Task: estimate the r²SCAN+rVV10 result for a Pca2_1 HfO₂ (111) slab in vacuum (5 cation layers) (polar axis ∥ c, double-sided H₂O adsorption at 1 per 45 Å² per face) (remark: not checked against measurements).
Answer: polar displacement at the film centre normalised to bulk, projected on the bulk polarisation direction 73 %, magnitude of the in-plane cation–anion polar displacement at the film center 0.211 Å and polar shift of the cation sublattice against the anion sublattice at the slab center, toward the positive face 0.068 Å